Computed values

formula  symmetry  case  theory  result
Lu5ScWO12  P1  -  HSE12+SOC  calculated direct gap Eg,dir 4.885 eV
In2Al2N3As  Pmm2, orthorhombic  -  r2SCAN+rVV10+SOC  volume 15.2 Å3/atom
HgSb2Se2Cl2  C2/m, monoclinic  +0.8% biaxial strain in the (001) plane  GW (G₀W₀@PBE)  calculated direct gap Eg,dir 1.728 eV
V3Cu2  I4/mmm, tetragonal  at 4 GPa  AM05  calculated energy gap 0.00 eV